Computed values

When orthorhombic AlCo<sub>3</sub>Mo<sub>2</sub> (space group Cmmm, no. 65) (external pressure of 4 GPa) is calculated with PBEsol, the cell volume per atom is 12.0 A^3/atom.